- a-InGaZnO4 obtained at a quenching rate of 270 K ps⁻¹, O atom (bonded to 1 In, 1 Ga and 2 Zn; 3.62 Å from the defect) at interstitial H (charge +1; as a hydroxyl; nearest metals Zn at 2.3 Å, In at 2.6 Å, Ga at 2.6 Å, Zn at 2.7 Å and In at 3.0 Å): LAK on r2SCAN geometries (remark: such values missed their lab check; a learned potential made the glass) quadrupole coupling C_Q of ¹⁷O 2.55 MHz
- amorphous In-Ga-Zn-O (In:Ga:Zn = 2:3:1), O atom (of a hydroxyl; neighbours Zn at 2.02 Å (which has 5 O), In at 2.29 Å (5 O), In at 2.34 Å (4 O); H at 0.985 Å; 0.99 Å from the defect) at interstitial H (charge -1; as a hydroxyl; nearest metals Zn at 2.4 Å, In at 2.5 Å, In at 2.5 Å, In at 2.6 Å and In at 2.9 Å): LAK on r2SCAN geometries (remark: such values missed their lab check; a learned potential made the glass; metals trap two of the electrons, and in HSE06 such forms are almost never as stable as charge +1; includes a lasting rearrangement of the glass) quadrupole coupling C_Q of ¹⁷O -5.25 MHz, field-gradient asymmetry η 0.47
- amorphous In-Ga-Zn oxide (In:Ga:Zn = 4:2:3), O atom (bonded to 2 In and 2 Zn; 2.72 Å from the defect) at an O vacancy holding two H (charge +2; as one H on metal and a hydroxyl; the missing O was bonded to 3 In and 1 Zn; nearest metals In at 2.0 Å, Zn at 2.1 Å, In at 2.3 Å, In at 2.7 Å and Ga at 3.1 Å): HSE06 on r2SCAN geometries (remark: such values missed their lab check; a learned potential made the glass) quadrupole coupling C_Q of ¹⁷O 2.71 MHz
- amorphous In-Ga-O with In:Ga = 1:2, O atom (bonded to 3 Ga; 2.50 Å from the defect) at an O vacancy holding one H (charge -1; as H on metal; the missing O was bonded to 2 In and 1 Ga; nearest metals Ga at 1.5 Å, In at 2.0 Å, In at 2.4 Å, Ga at 3.0 Å and Ga at 3.4 Å): HSE06 on r2SCAN geometries (remark: such values missed their lab check; a learned potential made the glass; metals trap two of the electrons, and in HSE06 such forms are almost never as stable as charge +1) quadrupole coupling C_Q of ¹⁷O 6.41 MHz
- amorphous In-Ga-O with In:Ga = 1:1, O atom (bonded to 1 In and 2 Ga; 3.37 Å from the defect) at an O vacancy (charge +2; the missing O was bonded to 1 In and 2 Ga; nearest metals Ga at 2.3 Å, Ga at 2.3 Å, Ga at 2.6 Å, Ga at 2.8 Å and In at 3.1 Å): HSE06 on r2SCAN geometries (remark: such values missed their lab check; a learned potential made the glass; the sign means little, as η is near 1) quadrupole coupling C_Q of ¹⁷O 4.06 MHz
- amorphous Ga-Zn-O with Ga:Zn = 2:1, O atom (bonded to 2 Ga and 1 Zn; 2.96 Å from the defect) at an O vacancy (charge +2; the missing O was bonded to 2 Ga and 1 Zn; nearest metals Zn at 2.6 Å, Ga at 2.9 Å, Ga at 3.0 Å, Ga at 3.1 Å and Ga at 3.2 Å): HSE06 on r2SCAN geometries (remark: such values missed their lab check; a learned potential made the glass) quadrupole coupling C_Q of ¹⁷O 5.74 MHz
- amorphous Ga-Zn-O with Ga:Zn = 1:1, O atom (bonded to 2 Ga and 1 Zn; 2.69 Å from the defect) at interstitial H (charge -1; as H on metal; nearest metals Ga at 1.6 Å, Ga at 2.2 Å, Ga at 3.0 Å, Zn at 3.1 Å and Zn at 3.3 Å): HSE06 on r2SCAN geometries (remark: such values missed their lab check; a learned potential made the glass; usually not the lowest form at this charge) quadrupole coupling C_Q of ¹⁷O 5.29 MHz
- amorphous In-Zn-O with In:Zn = 1:1, O atom (bonded to 2 In and 2 Zn; 3.52 Å from the defect) at interstitial H (charge -1; as a hydroxyl; nearest metals Zn at 2.5 Å, In at 2.6 Å, In at 2.7 Å, Zn at 2.8 Å and In at 2.8 Å): LAK on r2SCAN geometries (remark: such values missed their lab check; a learned potential made the glass; it may ionize in a larger cell; metals trap two of the electrons, and in HSE06 such forms are almost never as stable as charge +1; includes a lasting rearrangement of the glass; the sign means little, as η is near 1) quadrupole coupling C_Q of ¹⁷O 2.69 MHz
- amorphous-phase In2O3, O atom (bonded to 3 In; 3.34 Å from the defect) at an O vacancy (charge +2; the missing O was bonded to 3 In; nearest metals In at 2.1 Å, In at 2.5 Å, In at 3.3 Å, In at 3.4 Å and In at 3.5 Å): HSE06 on r2SCAN geometries (remark: such values missed their lab check; a learned potential made the glass; includes a lasting rearrangement of the glass) quadrupole coupling C_Q of ¹⁷O 4.49 MHz
- amorphous-phase Ga2O3, O atom (bonded to 3 Ga at 1.86 to 1.96 Å), defect-free, quenched sample 2: HSE06 on r2SCAN geometries (remark: such values missed their lab check; a learned potential made the glass) quadrupole coupling C_Q of ¹⁷O 5.29 MHz
- amorphous In-Zn oxide (In:Zn = 1:3), O atom (bonded to 2 In and 2 Zn; 2.43 Å from the defect) at interstitial H (charge -1; as a hydroxyl; nearest metals Zn at 2.2 Å, Zn at 2.3 Å, In at 2.5 Å, In at 2.6 Å and In at 2.6 Å): HSE06 on r2SCAN geometries (remark: such values missed their lab check; a learned potential made the glass; it may ionize in a larger cell; metals trap two of the electrons, and in HSE06 such forms are almost never as stable as charge +1; includes a lasting rearrangement of the glass) quadrupole coupling C_Q of ¹⁷O 1.97 MHz
- amorphous In-Ga-O with In:Ga = 2:1, O atom (bonded to 2 In and 2 Ga; 3.61 Å from the defect) at interstitial H (charge -1; as a hydroxyl; nearest metals Ga at 2.3 Å, In at 2.6 Å, Ga at 2.7 Å, In at 3.0 Å and Ga at 3.5 Å): LAK on r2SCAN geometries (remark: such values missed their lab check; a learned potential made the glass; it may ionize in a larger cell; metals trap two of the electrons, and in HSE06 such forms are almost never as stable as charge +1; includes a lasting rearrangement of the glass) quadrupole coupling C_Q of ¹⁷O -3.59 MHz
- amorphous In-Ga-Zn-O (In:Ga:Zn = 1:3:6), O atom (bonded to 1 Ga and 2 Zn; 3.31 Å from the defect) at an O vacancy holding one H (charge -1; as H on metal; the missing O was bonded to 1 Ga and 3 Zn; nearest metals Zn at 1.4 Å, Zn at 1.4 Å, Zn at 1.6 Å, Zn at 3.4 Å and Zn at 3.4 Å): LAK on r2SCAN geometries (remark: such values missed their lab check; a learned potential made the glass; metals trap two of the electrons, and in HSE06 such forms are almost never as stable as charge +1) quadrupole coupling C_Q of ¹⁷O 4.93 MHz
- amorphous In-Ga-Zn-O (In:Ga:Zn = 2:1:1), O atom (bonded to 1 In and 3 Zn; to 1 In and 4 Zn without the defect; 3.73 Å from the defect) at an O vacancy holding one H (charge +1; as H on metal; the missing O was bonded to 2 In and 1 Ga; nearest metals In at 2.1 Å, In at 2.4 Å, Zn at 2.6 Å, Ga at 2.7 Å and Zn at 3.1 Å): r²SCAN (remark: such values missed their lab check; a learned potential made the glass) quadrupole coupling C_Q of ¹⁷O 1.75 MHz, field-gradient asymmetry η 0.26
- amorphous In-Ga-Zn-O (In:Ga:Zn = 4:1:1), O atom (neighbours Ga at 1.96 Å (which has 5 O), In at 2.19 Å (6 O), In at 2.19 Å (5 O), In at 2.32 Å (7 O); 3.99 Å from the defect) at an O vacancy holding one H (charge -1; as H on metal; the missing O was bonded to 3 In and 1 Zn; nearest metals Ga at 1.7 Å, In at 1.7 Å, In at 2.5 Å, In at 2.9 Å and Zn at 3.2 Å): LAK on r2SCAN geometries (remark: such values missed their lab check; a learned potential made the glass; metals trap two of the electrons, and in HSE06 such forms are almost never as stable as charge +1; the sign means little, as η is near 1) quadrupole coupling C_Q of ¹⁷O -2.32 MHz, field-gradient asymmetry η 0.77
- amorphous In-Ga-Zn-O (In:Ga:Zn = 2:2:1), O atom (bonded to 1 In and 2 Ga at 1.83 to 2.11 Å), defect-free, quenched sample 7: LAK on r2SCAN geometries (remark: such values missed their lab check; a learned potential made the glass) quadrupole coupling C_Q of ¹⁷O 5.50 MHz
- amorphous In-Ga-Zn-O (In:Ga:Zn = 3:1:2), O atom (bonded to 4 In at 2.10 to 2.34 Å), defect-free, quenched sample 7: r2SCAN with semicore states (remark: such values missed their lab check; a learned potential made the glass) quadrupole coupling C_Q of ¹⁷O 1.58 MHz
- amorphous In-Zn oxide (In:Zn = 1:5), O atom (bonded to 4 Zn; 3.47 Å from the defect) at an O vacancy (charge +2; the missing O was bonded to 4 Zn; nearest metals Zn at 2.0 Å, Zn at 2.4 Å, Zn at 2.4 Å, Zn at 2.5 Å and Zn at 3.2 Å): r²SCAN (remark: such values missed their lab check; a learned potential made the glass; includes a lasting rearrangement of the glass) quadrupole coupling C_Q of ¹⁷O 1.83 MHz, field-gradient asymmetry η 0.88
- amorphous Ga-Zn oxide (Ga:Zn = 5:1), O atom (bonded to 3 Ga at 1.82 to 1.92 Å), defect-free, quenched sample 2: r²SCAN (remark: such values missed their lab check; a learned potential made the glass) quadrupole coupling C_Q of ¹⁷O 4.39 MHz, field-gradient asymmetry η 0.64
- amorphous In-Ga-Zn-O (In:Ga:Zn = 2:1:2), O atom (bonded to 1 In, 1 Ga and 2 Zn at 1.95 to 2.18 Å), defect-free, quenched sample 2: r²SCAN (remark: such values missed their lab check; a learned potential made the glass) quadrupole coupling C_Q of ¹⁷O -2.74 MHz, field-gradient asymmetry η 0.66
- amorphous In-Ga-Zn-O (In:Ga:Zn = 1:3:2), O atom (neighbours Ga at 1.84 Å (which has 4 O), Ga at 1.86 Å (4 O), Zn at 1.99 Å (4 O); 2.53 Å from the defect) at an O vacancy holding one H (charge -1; as H on metal; the missing O was bonded to 3 Ga and 1 Zn; nearest metals Ga at 2.0 Å, Ga at 2.2 Å, Ga at 2.4 Å, Zn at 2.4 Å and Ga at 3.0 Å): LAK on r2SCAN geometries (remark: such values missed their lab check; a learned potential made the glass; it may ionize in a larger cell; metals trap two of the electrons, and in HSE06 such forms are almost never as stable as charge +1; includes a lasting rearrangement of the glass) quadrupole coupling C_Q of ¹⁷O 5.07 MHz, field-gradient asymmetry η 0.40
- amorphous In-Ga-Zn-O (In:Ga:Zn = 3:1:1), O atom (bonded to 3 Ga; 2.86 Å from the defect) at an O vacancy holding one H (charge -1; as H on metal; the missing O was bonded to 2 In and 2 Zn; nearest metals Zn at 2.0 Å, In at 2.3 Å, In at 2.4 Å, Ga at 2.5 Å and Zn at 2.6 Å): r²SCAN (remark: such values missed their lab check; a learned potential made the glass; it may ionize in a larger cell; metals trap two of the electrons, and in HSE06 such forms are almost never as stable as charge +1) quadrupole coupling C_Q of ¹⁷O 5.55 MHz, field-gradient asymmetry η 0.20
- amorphous In-Ga-Zn-O (In:Ga:Zn = 1:2:1), O atom (bonded to 1 In, 1 Ga and 1 Zn; to 1 In, 1 Ga and 2 Zn without the defect; 3.61 Å from the defect) at an O vacancy holding one H (charge -1; as H on metal; the missing O was bonded to 1 In, 1 Ga and 1 Zn; nearest metals In at 2.0 Å, Zn at 2.1 Å, Ga at 2.6 Å, Ga at 3.2 Å and Zn at 3.5 Å): HSE06 on r2SCAN geometries (remark: such values missed their lab check; a learned potential made the glass; metals trap two of the electrons, and in HSE06 such forms are almost never as stable as charge +1; includes a lasting rearrangement of the glass) quadrupole coupling C_Q of ¹⁷O 2.62 MHz
- amorphous In-Zn-O with In:Zn = 1:2, O atom (bonded to 2 In and 2 Zn; 3.72 Å from the defect) at interstitial H (charge -1; as H on metal; nearest metals Zn at 1.6 Å, In at 1.9 Å, Zn at 2.7 Å, Zn at 2.8 Å and Zn at 2.8 Å): r²SCAN (remark: such values missed their lab check; a learned potential made the glass; the structure isn't a minimum in HSE06; usually not the lowest form at this charge) quadrupole coupling C_Q of ¹⁷O 2.47 MHz, field-gradient asymmetry η 0.41
- amorphous In-Ga-Zn oxide (In:Ga:Zn = 5:1:6), O atom (bonded to 3 In and 1 Zn at 2.05 to 2.44 Å), defect-free, quenched sample 2: HSE06 on r2SCAN geometries (remark: such values missed their lab check; a learned potential made the glass) quadrupole coupling C_Q of ¹⁷O -3.01 MHz
- amorphous In-Ga-Zn oxide (In:Ga:Zn = 1:1:4), O atom (bonded to 2 In and 2 Zn; 2.72 Å from the defect) at an O vacancy holding two H (charge +2; as one H on metal and a hydroxyl; the missing O was bonded to 1 In and 3 Zn; nearest metals Zn at 1.9 Å, Zn at 2.0 Å, Zn at 2.4 Å, In at 2.6 Å and Ga at 3.1 Å): HSE06 on r2SCAN geometries (remark: such values missed their lab check; a learned potential made the glass) quadrupole coupling C_Q of ¹⁷O 2.22 MHz
- amorphous In-Ga-Zn-O (In:Ga:Zn = 1:1:2), O atom (bonded to 2 In and 2 Zn; 3.20 Å from the defect) at an O vacancy holding one H (charge +1; as H on metal; the missing O was bonded to 2 In and 2 Zn; nearest metals In at 1.9 Å, Zn at 2.5 Å, In at 2.6 Å, Zn at 3.0 Å and Zn at 3.4 Å): r²SCAN (remark: such values missed their lab check; a learned potential made the glass) quadrupole coupling C_Q of ¹⁷O -0.88 MHz, field-gradient asymmetry η 0.69
- amorphous In-Ga-Zn-O (In:Ga:Zn = 10:1:1), O atom (bonded to 3 In and 1 Zn; 3.56 Å from the defect) at an O vacancy (charge 0; the missing O was bonded to 3 In; nearest metals In at 2.0 Å, In at 2.1 Å, In at 2.3 Å, In at 2.9 Å and Zn at 3.2 Å): r²SCAN (remark: such values missed their lab check; a learned potential made the glass; it may ionize in a larger cell) quadrupole coupling C_Q of ¹⁷O -2.78 MHz, field-gradient asymmetry η 0.58